Calculated properties

rhombohedral rubidium scandium protactinium telluride (Rb3Sc3PaTe8) (space group R-3m) by r²SCAN+rVV10 => electron effective mass m* 1.10 m₀
monoclinic GeO6Ta2 (space group Cc) by r²SCAN => electron effective mass m* 2.50 m₀
Na3Ca4(PO4)3(TeO3) (space group P63) by r²SCAN => electron effective mass m* 2.20 m₀
triclinic potassium thallium titanium bromide (K2TlTiBr6) (space group P-1) by r²SCAN+U+rVV10 => electron effective mass m* 3.20 m₀
monoclinic rubidium cobalt chromium fluoride (RbCoCrF6) (space group C2/m) by r²SCAN+U => electron effective mass m* 2.40 m₀
tetragonal VCrGa intermetallic (space group I4mm) by r²SCAN => electron effective mass m* 4.00 m₀
triclinic sodium titanium oxide (Na4TiO4) (space group P-1) by r²SCAN => electron effective mass m* 0.63 m₀
rhombohedral AsCaSY (space group R3m) by r²SCAN => electron effective mass m* 0.32 m₀
monoclinic Li4O5Se (space group C2/c) by r²SCAN => electron effective mass m* 0.78 m₀
RbLiThSe3 (space group Cmcm) by r²SCAN+rVV10 => electron effective mass m* 0.89 m₀
rhombohedral scandium chromium nitride (ScCrN2) (space group R-3m) by r²SCAN => electron effective mass m* 2.20 m₀
MoSbO5 (space group P21/c) by r²SCAN+U => electron effective mass m* 2.90 m₀
Ba2TbInS5 (space group Cmc21) by r²SCAN+rVV10 => electron effective mass m* 0.35 m₀
Ca2MgAsP (space group Cmc21) by r²SCAN => electron effective mass m* 0.40 m₀
orthorhombic barium lanthanum copper selenide (BaLaCuSe3) (space group Cmcm) by r²SCAN+rVV10 => electron effective mass m* 0.63 m₀
monoclinic lithium silver technetium chloride (Li2AgTcCl8) (space group C2/m) by r²SCAN => electron effective mass m* 1.50 m₀